Calculated properties

Task: estimate the PET-OMAD-S (machine-learned potential) result for CaRh3Ge2 in P6/mmm, hexagonal.
Answer: elastic tensor component C44 81.83 GPa, VRH Poisson's ratio 0.280, longitudinal wave velocity of the polycrystalline aggregate 5.469 km s⁻¹, shear sound speed (polycrystalline) 3.022 km s⁻¹ and Debye temperature Θ_D from the average sound velocity 392.0 K

Q: What does HSE06 give for YCuMnTe3 in Cmcm, orthorhombic?
A: The net magnetic moment μ is 0.8 μB/atom.

Q: What does PBEsol give for the (110) surface of Y3PdAg2 in P4/mmm (5.0 Å film)?
A: The work function φ is 3.2 eV.

Q: What does HISS give for HfZr2N3 in P2_1/m, monoclinic?
A: The N(E) within ~0.4 eV of E_F is 0.257 states/eV per atom.